Simulation summary

We ran r2SCAN on a neutral Ta antisite on the Pt site (Ta_Pt) in intermetallic TaFePt2 (I4/mmm, tetragonal) (simulation box of 36 atoms) and found that its density of electronic states g(E) within roughly 0.4 eV on either side of the Fermi level is 0.543 states/eV per atom, its near-E_F spin polarization is -25.35 %, its total spin moment m_s of the cell is 23.27 μ_B and its largest local spin magnetic moment μ_spin is 2.943 μ_B.
We ran HISS on a substitutional Au impurity at the Cr site (Au_Cr) in L12-ordered CrPt3 (Au doping level: 25%) and found that its density of electronic states g(E) within roughly 0.4 eV on either side of the Fermi level is 0.481 states/eV per atom, its near-E_F spin polarization is 15.93 %, its total spin moment m_s of the cell is 13.99 μ_B and its largest local spin magnetic moment μ_spin is 3.446 μ_B.
We ran PBEsol on a substitutional In impurity at the Ga site (In_Ga) (site 3 of 4) in Ga4Al3P2As5 (R3m, rhombohedral) (sublattice concentration 1/12) (remark: doubtful: it relaxed to a cell whose proportions differ from the given one's by over 8%) and found that its calculated largest energy gap near the Fermi level is 0.712 eV and its calculated gap between the highest occupied and lowest unoccupied levels is 0.712 eV.
When a neutral vacancy on the Mn sublattice (V_Mn) (site 2 of 2) in MnBi2Te4 (manganese bismuth telluride) (P-1, triclinic) (vs. pure elements, 28 atoms/cell) is calculated with r2SCAN+rVV10 (remark: not the ground state; doubtful: it includes the strain energy of another functional's geometry), the ΔE_f is 2.1 eV.